Relaxed structures from a DFT study of vanadium (V, which isn't a vacancy) on B's site in BN (F-43m)

They can include metastable forms and reference structures, such as a clean host or a free molecule. Learned potentials proposed many of the starting structures, and made any amorphous part.

A periodic cell (B107N108V, charge +2), relaxed in HSE06:
216
Lattice="0 10.8294 0 -10.8294 0 0 0 0 10.8294" pbc="T T T"
B -7.203 0 -0.001
B -3.626 0 -0.001
B -5.414 1.81 -0.001
B -1.865 1.865 0.02
B -3.626 3.626 0.002
B 0 3.626 -0.001
B -9.019 5.415 -0.001
B -5.414 5.415 -0.001
B -1.81 5.415 -0.001
B -7.203 7.203 0.002
B 0 7.203 -0.001
B -8.964 8.964 0.02
B -5.414 9.019 -0.001
N -6.316 0.903 0.902
N -2.716 0.907 0.906
N -8.103 2.726 0.902
N -4.516 2.711 0.904
N -0.907 2.716 0.906
N -9.926 4.513 0.902
N -6.313 4.516 0.902
N -2.711 4.516 0.904
N -8.118 6.313 0.904
N -4.516 6.313 0.902
N -0.903 6.316 0.902
N -9.922 8.113 0.906
N -6.313 8.118 0.904
N -2.726 8.103 0.902
N -8.113 9.922 0.906
N -4.513 9.926 0.902
N -9.825 1.004 1.006
N -1.002 9.826 1.002
B -5.414 0 1.809
B -7.203 1.811 1.81
B -3.626 1.817 1.817
B -9.018 3.626 1.81
B -5.415 3.615 1.808
B -1.817 3.626 1.817
B -7.214 5.414 1.808
B -3.615 5.415 1.808
B 0 5.415 1.809
B -9.011 7.203 1.817
B -5.414 7.214 1.808
B -1.81 7.204 1.81
B -7.203 9.012 1.817
B -3.625 9.019 1.81
B -1.865 0.021 1.864
B -0.021 1.865 1.865
B -10.808 8.964 1.864
B -8.964 10.808 1.865
N -8.102 0.903 2.726
N -4.516 0.904 2.71
N -0.907 0.907 2.715
N -9.926 2.727 2.726
N -6.315 2.71 2.709
N -2.712 2.711 2.711
N -8.119 4.514 2.709
N -4.513 4.513 2.708
N -0.904 4.516 2.71
N -9.925 6.313 2.71
N -6.316 6.316 2.708
N -2.709 6.315 2.709
N -8.118 8.117 2.711
N -4.514 8.119 2.709
N -0.903 8.103 2.725
N -9.922 9.922 2.715
N -6.313 9.924 2.71
N -2.726 9.926 2.725
B -3.626 0.003 3.625
B 0 0 3.625
B -9.018 1.811 3.625
B -5.415 1.809 3.614
B -1.817 1.817 3.626
B -7.216 3.613 3.612
B -3.615 3.615 3.614
B -0.003 3.626 3.625
B -9.02 5.414 3.614
B -5.414 5.415 3.612
B -1.809 5.415 3.614
B -10.826 7.203 3.625
B -7.214 7.214 3.614
B -3.613 7.216 3.612
B -9.011 9.012 3.626
B -5.414 9.02 3.614
B -1.81 9.019 3.625
B -7.203 10.826 3.625
N -9.926 0.903 4.513
N -6.313 0.903 4.515
N -2.711 0.904 4.515
N -8.119 2.71 4.513
N -4.513 2.709 4.513
N -0.904 2.711 4.515
N -9.926 4.516 4.515
N -6.316 4.513 4.512
N -2.709 4.513 4.513
N -8.12 6.316 4.513
N -4.513 6.316 4.512
N -0.903 6.313 4.515
N -9.925 8.118 4.515
N -6.316 8.12 4.513
N -2.709 8.119 4.513
N -8.118 9.924 4.515
N -4.516 9.926 4.515
N -0.903 9.926 4.513
B -9.019 0 5.414
B -5.414 0 5.414
B -1.81 0 5.414
B -7.214 1.809 5.413
B -3.615 1.809 5.414
B 0 1.81 5.414
B -9.02 3.615 5.413
B -5.414 3.613 5.414
B -1.809 3.615 5.414
B -7.216 5.415 5.414
B -3.612 5.415 5.414
B 0 5.415 5.414
B -9.02 7.214 5.414
B -5.414 7.217 5.414
B -1.809 7.214 5.413
B -7.214 9.02 5.414
B -3.615 9.02 5.413
B 0 9.019 5.414
N -8.118 0.904 6.312
N -4.516 0.903 6.312
N -0.903 0.903 6.315
N -9.925 2.711 6.312
N -6.316 2.709 6.315
N -2.71 2.71 6.314
N -8.12 4.513 6.315
N -4.513 4.513 6.316
N -0.903 4.516 6.312
N -9.926 6.313 6.312
N -6.316 6.316 6.316
N -2.709 6.316 6.315
N -8.119 8.119 6.314
N -4.513 8.12 6.315
N -0.904 8.118 6.312
N -9.926 9.926 6.315
N -6.313 9.926 6.312
N -2.711 9.924 6.312
B -7.203 0.003 7.202
B 0 0 7.202
B -9.011 1.817 7.202
B -5.414 1.809 7.213
B -1.811 1.811 7.202
B -10.826 3.626 7.202
B -7.214 3.615 7.213
B -3.613 3.613 7.215
B -9.02 5.415 7.213
B -5.414 5.415 7.216
B -1.809 5.414 7.213
B -7.216 7.216 7.215
B -3.615 7.214 7.213
B -0.003 7.203 7.202
B -9.018 9.018 7.202
B -5.415 9.02 7.213
B -1.817 9.012 7.202
B -3.626 10.826 7.202
N -9.922 0.907 8.113
N -6.313 0.904 8.117
N -2.727 0.903 8.102
N -8.118 2.711 8.117
N -4.514 2.71 8.119
N -0.903 2.726 8.102
N -9.925 4.516 8.117
N -6.316 4.513 8.119
N -2.71 4.514 8.119
N -8.119 6.315 8.119
N -4.513 6.316 8.119
N -0.904 6.313 8.117
N -9.926 8.102 8.102
N -6.315 8.119 8.119
N -2.712 8.117 8.117
N -8.103 9.926 8.102
N -4.516 9.924 8.117
N -0.907 9.922 8.113
B -8.964 0.02 8.963
B -5.414 0 9.019
B -7.202 1.818 9.011
B -3.626 1.811 9.017
B -10.809 1.865 8.963
B -9.011 3.626 9.011
B -5.414 3.615 9.019
B -1.811 3.626 9.018
B -7.214 5.415 9.019
B -3.615 5.414 9.019
B 0 5.415 9.019
B -9.018 7.203 9.017
B -5.415 7.214 9.019
B -1.817 7.203 9.011
B -7.203 9.018 9.018
B -3.626 9.012 9.011
B -0.021 8.964 8.963
B -1.865 10.808 8.963
N -1.007 1.004 9.824
N -9.825 9.822 9.824
N -8.114 0.907 9.922
N -4.513 0.903 9.925
N -9.922 2.715 9.922
N -6.313 2.711 9.924
N -2.727 2.727 9.925
N -8.118 4.516 9.924
N -4.516 4.516 9.925
N -0.903 4.513 9.925
N -9.926 6.316 9.925
N -6.313 6.313 9.925
N -2.711 6.313 9.924
N -8.102 8.102 9.925
N -4.516 8.118 9.924
N -0.907 8.113 9.921
N -6.316 9.926 9.925
N -2.716 9.922 9.921
V -10.827 0.002 10.826
B -8.964 1.865 10.808
B -7.203 3.626 10.825
B -3.626 7.203 10.825
B -1.865 8.964 10.807

A periodic cell (B107N108V, charge +1, net moment 1 μB), relaxed in HSE06:
216
Lattice="0 10.8294 0 -10.8294 0 0 0 0 10.8294" pbc="T T T"
B -7.211 0 -0.001
B -3.618 0 -0.001
B -5.414 1.808 -0.001
B -8.973 1.861 0.003
B -7.203 3.627 -0.001
B -3.626 3.627 -0.001
B 0 3.623 -0.001
B -9.019 5.415 -0.001
B -5.414 5.415 -0.001
B -1.809 5.415 -0.001
B -7.203 7.203 -0.001
B -3.626 7.203 -0.001
B 0 7.206 -0.001
B -5.414 9.021 -0.001
B -1.855 8.968 0.003
N -6.316 0.904 0.903
N -2.711 0.903 0.901
N -8.093 2.738 0.905
N -4.515 2.71 0.903
N -0.905 2.719 0.905
N -9.925 4.515 0.904
N -6.31 4.518 0.903
N -2.712 4.516 0.904
N -8.117 6.313 0.904
N -4.519 6.311 0.903
N -0.904 6.313 0.904
N -9.924 8.109 0.905
N -6.314 8.119 0.903
N -2.736 8.091 0.905
N -8.119 9.926 0.901
N -4.513 9.925 0.903
N -9.809 1.044 1.02
N -1.018 9.786 1.018
B -8.979 0.004 1.849
B -5.414 0 1.807
B -7.204 1.814 1.81
B -3.618 1.811 1.81
B -9.016 3.628 1.813
B -5.413 3.614 1.807
B -1.812 3.621 1.811
B -7.214 5.415 1.808
B -3.615 5.414 1.808
B 0 5.415 1.809
B -9.017 7.208 1.811
B -5.416 7.215 1.807
B -1.813 7.201 1.812
B -7.211 9.018 1.81
B -3.625 9.015 1.81
B -1.849 10.825 1.848
B -10.825 1.861 1.855
B -0.004 8.968 1.854
N -8.099 0.906 2.729
N -4.514 0.903 2.709
N -0.902 0.903 2.71
N -9.924 2.738 2.735
N -6.312 2.711 2.711
N -2.709 2.709 2.709
N -8.117 4.517 2.712
N -4.513 4.512 2.709
N -0.904 4.516 2.711
N -9.925 6.313 2.711
N -6.316 6.317 2.709
N -2.712 6.312 2.711
N -8.12 8.12 2.709
N -4.516 8.118 2.711
N -0.905 8.091 2.735
N -9.927 9.926 2.71
N -6.315 9.926 2.709
N -2.73 9.923 2.729
B -7.206 0 3.622
B -3.623 0 3.622
B 0 0 3.618
B -9.018 1.814 3.624
B -5.413 1.808 3.613
B -1.811 1.811 3.617
B -7.215 3.613 3.613
B -3.613 3.612 3.612
B 0 3.627 3.625
B -9.02 5.415 3.614
B -5.414 5.415 3.611
B -1.808 5.414 3.614
B -7.216 7.217 3.612
B -3.613 7.216 3.613
B 0 7.203 3.625
B -9.018 9.018 3.617
B -5.415 9.022 3.613
B -1.811 9.015 3.624
N -9.926 0.904 4.513
N -6.312 0.903 4.516
N -2.71 0.903 4.514
N -8.118 2.711 4.516
N -4.513 2.709 4.512
N -0.904 2.71 4.514
N -9.925 4.518 4.518
N -6.316 4.513 4.513
N -2.71 4.512 4.512
N -8.119 6.317 4.512
N -4.513 6.316 4.513
N -0.904 6.311 4.518
N -9.925 8.119 4.514
N -6.316 8.12 4.512
N -2.711 8.118 4.516
N -8.119 9.926 4.514
N -4.517 9.926 4.516
N -0.903 9.925 4.513
B -9.021 0 5.414
B -5.414 0 5.414
B -1.808 0 5.414
B -7.215 1.808 5.415
B -3.614 1.808 5.413
B 0 1.808 5.414
B -9.021 3.614 5.415
B -5.414 3.612 5.414
B -1.808 3.614 5.412
B -7.217 5.415 5.414
B -3.612 5.415 5.414
B 0 5.415 5.414
B -9.021 7.215 5.412
B -5.414 7.218 5.414
B -1.808 7.215 5.415
B -7.215 9.022 5.413
B -3.613 9.022 5.415
B 0 9.021 5.414
N -8.119 0.903 6.314
N -4.517 0.903 6.311
N -0.903 0.904 6.315
N -9.925 2.71 6.313
N -6.316 2.709 6.316
N -2.711 2.711 6.312
N -8.119 4.512 6.315
N -4.513 4.513 6.315
N -0.904 4.518 6.31
N -9.925 6.311 6.31
N -6.316 6.316 6.315
N -2.71 6.317 6.315
N -8.118 8.118 6.312
N -4.513 8.12 6.316
N -0.904 8.119 6.313
N -9.926 9.925 6.315
N -6.312 9.926 6.312
N -2.71 9.926 6.314
B -7.206 0 7.205
B -3.623 0 7.205
B 0 0 7.21
B -9.018 1.811 7.211
B -5.416 1.808 7.215
B -1.811 1.814 7.203
B -7.216 3.612 7.215
B -3.613 3.613 7.215
B 0 3.627 7.202
B -9.02 5.414 7.213
B -5.414 5.415 7.216
B -1.808 5.415 7.213
B -7.215 7.216 7.215
B -3.613 7.217 7.215
B 0 7.203 7.202
B -9.018 9.015 7.203
B -5.413 9.022 7.215
B -1.811 9.018 7.211
N -9.927 0.903 8.118
N -6.315 0.903 8.118
N -2.73 0.906 8.098
N -8.12 2.709 8.119
N -4.517 2.711 8.117
N -0.905 2.738 8.092
N -9.925 4.516 8.116
N -6.316 4.512 8.119
N -2.712 4.517 8.116
N -8.117 6.312 8.116
N -4.513 6.317 8.119
N -0.904 6.312 8.116
N -9.924 8.091 8.092
N -6.313 8.118 8.117
N -2.709 8.12 8.119
N -8.099 9.923 8.099
N -4.514 9.926 8.118
N -0.902 9.926 8.118
B -5.414 0 9.02
B -1.85 0.004 8.979
B -7.211 1.811 9.017
B -3.625 1.814 9.017
B -0.004 1.861 8.973
B -9.017 3.621 9.016
B -5.416 3.614 9.02
B -1.813 3.628 9.015
B -7.214 5.414 9.02
B -3.615 5.415 9.02
B 0 5.415 9.019
B -9.016 7.201 9.015
B -5.413 7.215 9.02
B -1.812 7.208 9.016
B -10.825 8.968 8.973
B -7.204 9.015 9.017
B -3.618 9.018 9.017
B -8.979 10.825 8.979
N -1.021 1.044 9.809
N -9.81 9.783 9.809
N -8.119 0.903 9.927
N -4.513 0.904 9.925
N -9.924 2.719 9.923
N -6.314 2.71 9.925
N -2.736 2.738 9.923
N -8.117 4.516 9.924
N -4.519 4.518 9.925
N -0.904 4.515 9.924
N -9.925 6.313 9.924
N -6.31 6.311 9.925
N -2.712 6.313 9.924
N -8.093 8.091 9.923
N -4.515 8.119 9.925
N -0.906 8.109 9.923
N -6.316 9.925 9.925
N -2.711 9.926 9.926
V -10.827 0.002 10.826
B -1.856 1.861 10.825
B -8.973 8.968 10.825

A periodic cell (B107N108V, net moment 2 μB), relaxed in HSE06:
216
Lattice="0 10.8294 0 -10.8294 0 0 0 0 10.8294" pbc="T T T"
B -7.216 -0.001 0
B -3.614 -0.001 0
V 0 0 -0.001
B -8.981 1.848 0.025
B -5.415 1.807 0
B -7.204 3.625 0.002
B 0 3.613 0
B -9.022 5.414 0
B -5.415 5.414 0
B -1.808 5.414 0
B -3.626 7.203 0.002
B 0 7.215 0
B -5.415 9.021 0
B -1.849 8.98 0.025
N -6.315 0.904 0.904
N -2.713 0.9 0.901
N -8.086 2.743 0.908
N -4.516 2.71 0.904
N -0.901 2.712 0.901
N -9.925 4.514 0.904
N -6.31 4.519 0.904
N -2.712 4.514 0.904
N -8.119 6.313 0.904
N -4.52 6.309 0.904
N -0.905 6.313 0.904
N -9.929 8.116 0.901
N -6.315 8.117 0.904
N -2.744 8.085 0.908
N -8.117 9.928 0.901
N -4.516 9.924 0.904
N -9.777 1.052 1.052
N -1.053 9.776 1.052
B -8.982 0.025 1.848
B -5.415 -0.001 1.807
B -10.804 1.847 1.848
B -7.203 1.814 1.814
B -3.613 1.805 1.806
B -9.015 3.626 1.814
B -5.412 3.613 1.807
B -1.807 3.612 1.806
B -7.216 5.417 1.807
B -3.614 5.411 1.807
B 0 5.414 1.807
B -9.024 7.216 1.806
B -5.418 7.215 1.807
B -1.815 7.202 1.815
B -7.217 9.022 1.806
B -3.627 9.014 1.815
B -0.026 8.98 1.848
B -1.849 10.803 1.848
N -8.086 0.908 2.743
N -4.516 0.903 2.711
N -0.901 0.9 2.712
N -9.921 2.743 2.743
N -6.31 2.713 2.713
N -2.708 2.707 2.707
N -8.116 4.519 2.713
N -4.513 4.511 2.709
N -0.904 4.514 2.711
N -9.926 6.313 2.711
N -6.318 6.316 2.709
N -2.714 6.309 2.713
N -8.122 8.121 2.707
N -4.52 8.115 2.713
N -0.909 8.085 2.743
N -9.929 9.928 2.712
N -6.315 9.925 2.711
N -2.744 9.92 2.743
B -7.204 0.002 3.625
B 0 -0.001 3.613
B -9.015 1.814 3.626
B -5.412 1.807 3.613
B -1.807 1.806 3.612
B -10.827 3.625 3.625
B -7.216 3.613 3.614
B -3.611 3.61 3.61
B -9.022 5.417 3.613
B -5.415 5.414 3.611
B -1.808 5.411 3.613
B -7.219 7.218 3.61
B -3.614 7.215 3.614
B -0.003 7.203 3.625
B -9.024 9.022 3.612
B -5.418 9.021 3.613
B -1.815 9.014 3.626
B -3.626 10.826 3.625
N -9.925 0.904 4.515
N -6.31 0.903 4.52
N -2.712 0.903 4.515
N -8.116 2.713 4.519
N -4.513 2.709 4.512
N -0.904 2.71 4.515
N -9.926 4.519 4.52
N -6.316 4.513 4.514
N -2.71 4.511 4.512
N -8.12 6.316 4.512
N -4.514 6.315 4.514
N -0.905 6.309 4.52
N -9.926 8.117 4.515
N -6.318 8.119 4.512
N -2.714 8.115 4.519
N -8.119 9.925 4.515
N -4.52 9.924 4.52
N -0.905 9.924 4.515
B -9.022 -0.001 5.414
B -5.415 -0.001 5.414
B -1.808 -0.001 5.414
B -7.216 1.807 5.417
B -3.614 1.807 5.412
B 0 1.807 5.414
B -9.022 3.613 5.417
B -5.415 3.611 5.414
B -1.808 3.613 5.412
B -7.218 5.414 5.414
B -3.612 5.414 5.414
B 0 5.414 5.414
B -9.022 7.215 5.412
B -5.415 7.217 5.414
B -1.808 7.215 5.417
B -7.216 9.021 5.412
B -3.614 9.021 5.417
B 0 9.021 5.414
N -8.119 0.903 6.314
N -4.521 0.903 6.309
N -0.905 0.904 6.314
N -9.926 2.71 6.314
N -6.318 2.709 6.317
N -2.714 2.713 6.309
N -8.12 4.511 6.317
N -4.514 4.513 6.315
N -0.905 4.519 6.309
N -9.926 6.308 6.309
N -6.316 6.315 6.315
N -2.71 6.316 6.317
N -8.116 8.115 6.309
N -4.513 8.119 6.317
N -0.904 8.117 6.314
N -9.925 9.924 6.314
N -6.31 9.924 6.309
N -2.712 9.925 6.314
B -3.626 0.002 7.203
B 0 -0.001 7.215
B -9.024 1.806 7.216
B -5.418 1.807 7.215
B -1.815 1.814 7.202
B -7.219 3.61 7.219
B -3.614 3.613 7.215
B -0.003 3.625 7.203
B -9.022 5.411 7.215
B -5.415 5.414 7.218
B -1.808 5.417 7.215
B -10.827 7.203 7.203
B -7.216 7.215 7.215
B -3.611 7.218 7.219
B -9.015 9.014 7.202
B -5.412 9.021 7.215
B -1.807 9.022 7.216
B -7.204 10.826 7.203
N -9.929 0.9 8.117
N -6.315 0.903 8.118
N -2.744 0.908 8.086
N -8.122 2.707 8.122
N -4.52 2.713 8.115
N -0.909 2.743 8.086
N -9.926 4.514 8.118
N -6.318 4.511 8.119
N -2.714 4.519 8.115
N -8.116 6.309 8.116
N -4.513 6.316 8.119
N -0.904 6.313 8.118
N -9.921 8.085 8.086
N -6.31 8.115 8.116
N -2.708 8.121 8.122
N -8.086 9.92 8.086
N -4.516 9.925 8.118
N -0.901 9.928 8.117
B -5.415 -0.001 9.021
B -1.849 0.025 8.981
B -7.217 1.806 9.023
B -3.627 1.814 9.014
B -0.026 1.848 8.981
B -9.024 3.612 9.023
B -5.418 3.613 9.021
B -1.815 3.626 9.014
B -7.216 5.411 9.021
B -3.614 5.417 9.021
B 0 5.414 9.021
B -9.015 7.202 9.014
B -5.412 7.215 9.021
B -1.807 7.216 9.023
B -10.804 8.98 8.981
B -7.203 9.014 9.014
B -3.613 9.022 9.023
B -8.981 10.803 8.981
N -1.053 1.052 9.777
N -9.777 9.776 9.777
N -8.117 0.9 9.928
N -4.516 0.904 9.924
N -9.929 2.712 9.928
N -6.315 2.71 9.925
N -2.744 2.743 9.921
N -8.119 4.514 9.925
N -4.521 4.519 9.925
N -0.905 4.514 9.924
N -9.925 6.313 9.924
N -6.31 6.308 9.925
N -2.712 6.313 9.925
N -8.086 8.085 9.921
N -4.516 8.117 9.925
N -0.901 8.116 9.928
N -6.315 9.924 9.924
N -2.713 9.928 9.928
B -1.849 1.847 10.804
B -3.626 3.625 10.826
B -7.204 7.203 10.826
B -8.982 8.98 10.804
